Calculated properties

Measurements on SiO2 (amorphous) find an ionisation energy of 9.4 eV. With r²SCAN+D3(BJ), we obtain for the (1 1 0) surface of orthorhombic tridymite (silica) in C222_1, no. 20 (slab thickness = 13.1 Å) an ionization potential of 7.2 eV.